DFT results

monoclinic Ti5Fe2Ru8Sn2Si3 (C2/m) | r2SCAN+rVV10 | mean linear thermal expansion at 300 K in the full quasi-harmonic approximation by r2SCAN 6.9 10⁻⁶/K | share of the positive part of the expansion at 300 K that modes with a negative Grüneisen parameter cancel, by r2SCAN 0.00 %
cubic Pb2Y2O7 (Fd-3m) | r2SCAN | mean linear thermal expansion at 300 K in the full quasi-harmonic approximation by r2SCAN 10.1 10⁻⁶/K | share of the positive part of the expansion at 300 K that modes with a negative Grüneisen parameter cancel, by r2SCAN 0.00 %
rhombohedral Hf3Au2C2 (R-3m) | r2SCAN | mean linear thermal expansion at 300 K in the full quasi-harmonic approximation by r2SCAN 8.7 10⁻⁶/K | share of the positive part of the expansion at 300 K that modes with a negative Grüneisen parameter cancel, by r2SCAN 0.00 %
rhombohedral NiGaSn (R-3m) | r2SCAN | mean linear thermal expansion at 300 K in the full quasi-harmonic approximation by r2SCAN 16.9 10⁻⁶/K | share of the positive part of the expansion at 300 K that modes with a negative Grüneisen parameter cancel, by r2SCAN 0.00 %